hafnium digermanide (HfGe2) [P6222, #180], (0001) facet, 16.3 Å film | HSEsol (remark: doubtful) | density of states within about 0.2 eV of the Fermi level: 0.379 states/eV per atom
In2B2As3Sb(010) surface [Cm, #8], 7.4 Å film | HSE06 (remark: doubtful: it includes the strain energy of another functional's geometry) | surface energy: 0.31 J/m²
Cs2SnBr4I2 [I4/mmm], (100) surface, 15.9 Å film | GGA-PBEsol | ionization potential: 6.26 eV
Pt4Ag [R-3m, #166] | r²SCAN | lattice constant a: 2.772 Å | lattice constant c: 35.10 Å | density: 18.94 g/cm³ | mean distance to the nearest neighbour: 2.772 Å | shortest distance between two atoms: 2.772 Å
MnCo [P-3m1, #164] | PBEsol+DMFT | calculated band gap: 0.00 eV
CaNi3PdGa6 [Amm2, #38] | HSE06 | calculated band gap: 0.00 eV
CaPd6In6 [Immm, #71] | r²SCAN | energy of formation: -0.59 eV per atom
GeSi11 [C222, #21], tin atom occupying a germanium lattice site, 1 in 4 | r²SCAN | substitution energy: 0.56 eV
Ta2Nb5 [I4/mmm], neutral Nb vacancy (site 3 of 3), 35-atom cell, Nb-rich | r²SCAN | defect formation energy: 2.92 eV
SrCa2Zn2Si2 [R-3m, #166], neutral strontium antisite on the calcium site, 28-atom cell, from the pure elements | r²SCAN | defect formation energy: 0.01 eV
Heusler MnRu2Sb, iron atom occupying a manganese lattice site, 1 in 8 | LDA (VWN) | density of states within about 0.4 eV of the Fermi level: 0.646 states/eV per atom | spin polarisation near the Fermi level: 57.78 % | net spin moment of the cell: 32.87 μB | largest spin moment on one atom: 3.487 μB
O1-NiO2 [P-3m1], Hf substituting for Ni, 1 in 9 | evGW0@r²SCAN | calculated widest gap near the Fermi level: 2.155 eV | calculated gap between filled and empty levels: 2.155 eV
BaSnS3 [Pnma, #62] | r²SCAN+D3(BJ) | volume: 24.4 Å³ per atom
Y3ScAg2 [P4/mmm, #123] | LDA (remark: doubtful: it includes the strain energy of another functional's geometry) | energy of formation: -0.18 eV per atom
SrTe3 [P-421m, #113] | PET-OMat-S (machine-learned potential) | bulk modulus: 34 GPa
BaLa2S4 [I-42d, #122], antimony atom occupying a sulfur lattice site, 1 in 16 | r²SCAN | net spin moment of the cell: 1 μB | largest spin moment on one atom: 0.352 μB
Zr2TiN(11-20) surface [P63/mmc, #194], 7.9 Å film | LDA (remark: doubtful: it includes the strain energy of another functional's geometry) | surface energy: 2.14 J/m²
InGa6As4Sb3 [P1, #1], neutral vacancy on the arsenic sublattice (site 4 of 4), 28-atom cell, from the pure elements | GGA-PBEsol (remark: doubtful) | defect formation energy: 2.22 eV
MgMnCu2S4(100) surface [I-42m, #121], 8.0 Å film | GGA-PBEsol | ionization potential: 4.62 eV
In3Al5P6Sb2 [Cm, #8] | r²SCAN | density of states within about 0.4 eV of the Fermi level: 0.069 states/eV per atom
Ga4BP5 [R3m], (11-20) surface, 3.7 Å film | HSE06 | surface energy: 0.52 J/m²
V2IrTe6 [C2/m], (100) surface, 9.6 Å film | HSE06 | density of states within about 0.2 eV of the Fermi level: 0.318 states/eV per atom | spin polarisation near the Fermi level: -81.01 % | largest spin moment on one atom: 2.490 μB
K2AsOF5 [I4mm, #107] | SevenNet-l3i5 (machine-learned potential) | shear modulus (Hill average): 8.09 GPa | Young's modulus (Hill average): 20.69 GPa | elastic constant C11: 26.18 GPa | elastic constant C12: 10.57 GPa | elastic constant C13: 10.61 GPa | elastic constant C33: 24.56 GPa
zirconia (ZrO2), slab cut parallel to the (110) plane, about 7 Å thick, with W for the outermost Zr | GGA-PBEsol | mean distance to the nearest neighbour: 1.943 Å | height between the outermost atoms: 4.995 Å | distance from a replaced site to the nearest atom of the rest of the film: 1.863 Å